According to r2SCAN, Ba₃Pd₄Al₂ in C2/m has a C46 of 4.0 GPa. According to r2SCAN, Hf₃Rh₂Ir in P3̄m1 has a C11 of 261 GPa, a C12 of 177 GPa, a C13 of 155 GPa, a C33 of 272 GPa, a C44 of 18.7 GPa and a C14 of 26.8 GPa. According to r2SCAN, LiMgPtSb in F4̄3m has a C11 of 113 GPa, a C12 of 84.9 GPa and a C44 of 61.2 GPa. At the r2SCAN level, Hf₃Mo₂Zn in Cmmm shows a C11 of 205 GPa, a C12 of 94.9 GPa, a C13 of 108 GPa, a C22 of 230 GPa, a C23 of 119 GPa and a C33 of 232 GPa.